## Sn2Pd4LaCa (P-6m2)
r2SCAN results
450 nm reflectance: 37 %
550 nm reflectance: 38 %
633 nm reflectance: 55 %
650 nm reflectance: 58 %

## Zr4AlC2Bi (P-6m2)
r2SCAN results
450 nm reflectance: 39 %
550 nm reflectance: 51 %
633 nm reflectance: 52 %
650 nm reflectance: 53 %

## Bi2PrLi3 (P-3m1)
r2SCAN results
450 nm reflectance: 43 %
550 nm reflectance: 38 %
633 nm reflectance: 44 %
650 nm reflectance: 45 %

## Ga6IrCa2 (C2/m)
r2SCAN results
450 nm reflectance: 55 %
550 nm reflectance: 60 %
633 nm reflectance: 61 %
650 nm reflectance: 61 %

## YPd4Pt (C2/m)
r2SCAN results
450 nm reflectance: 53 %
550 nm reflectance: 58 %
633 nm reflectance: 59 %
650 nm reflectance: 59 %

## CdAu3Rb4 (Pmm2)
r2SCAN results
450 nm reflectance: 32 %
550 nm reflectance: 31 %
633 nm reflectance: 27 %
650 nm reflectance: 27 %

## Al4Rh3Ru (Pmmm)
r2SCAN results
450 nm reflectance: 44 %
550 nm reflectance: 46 %
633 nm reflectance: 48 %
650 nm reflectance: 48 %

## Y3Ru2Ga4 (C2/m)
r2SCAN results
450 nm reflectance: 48 %
550 nm reflectance: 54 %
633 nm reflectance: 56 %
650 nm reflectance: 56 %

## CoRhIr2 (I4/mmm)
r2SCAN results
450 nm reflectance: 76 %
550 nm reflectance: 75 %
633 nm reflectance: 75 %
650 nm reflectance: 75 %

## Ga4Pt4Sc3 (Immm)
r2SCAN results
450 nm reflectance: 52 %
550 nm reflectance: 54 %
633 nm reflectance: 52 %
650 nm reflectance: 53 %

## Zn6Ni5 (Immm)
r2SCAN results
450 nm reflectance: 40 %
550 nm reflectance: 56 %
633 nm reflectance: 63 %
650 nm reflectance: 64 %

## epsilon-SnCu3 (Pmmn)
r2SCAN results
450 nm reflectance: 61 %
550 nm reflectance: 56 %
633 nm reflectance: 48 %
650 nm reflectance: 46 %